Sb2AsTe2 (C2/m, no. 12) | r²SCAN+rVV10 | atomic volume: 31 Å³ per atom